| formula | case | method | remark | result |
|---|---|---|---|---|
| polar orthorhombic (Pca21) Hf0.5Zr0.5O2 with Er on 6.25% of the cation sites and compensating vacancies on 1.56% of the O sites | film orientation (111), 0% biaxial strain, single quasi-random Hf15Zr15Er2O63 supercell, lowest unconstrained path located for switching 32 formula units | r2SCAN+rVV10 | 4f levels left out | transition-state cell volume normalised by the number of cation sites 33.74 Å3; calculated Eg (at the transition state) 4.23 eV |
| wurtzite Al0.67Sc0.33N with C on 4.17% of the anion sites and O on 4.17% of the anion sites | stress-free, one quasi-random Al32Sc16C2N44O2 cell, uniform polarization reversal through the layered hexagonal structure | r2SCAN+rVV10 | - | transition-state cell volume normalised by the number of cation sites 22.00 Å3; c/a at the transition state 1.276; calculated Eg (at the transition state) 1.54 eV |